First-principles data

When an O atom (of a hydroxyl; neighbours Ga at 1.95 Å (which has 4 O), Ga at 2.17 Å (5 O), Zn at 2.20 Å (5 O); H at 0.976 Å; 0.98 Å from the defect) at interstitial H (charge +1; as a hydroxyl; nearest metals Ga at 2.4 Å, Ga at 2.6 Å, Zn at 2.6 Å, Zn at 2.9 Å and Ga at 3.0 Å) in a-InGaZnO₄ (low density, 5.53 g/cc) (broadened by 1 eV, energy scale aligned to the experimental peak of ZnO) is calculated with LAK with a full core hole on r²SCAN geometries (remark: such values missed their lab check; a learned potential made the glass), the onset of the O K-edge absorption (where the cross-section reaches 0.25 Mb) is 533.96 eV, the centroid of the O K-edge absorption (over 528 to 548 eV) is 539.22 eV, the peak energy of the O K-edge absorption (1st of 2 peaks) is 536.1 eV and the peak energy of the O K-edge absorption (2nd of 2 peaks) is 539.9 eV.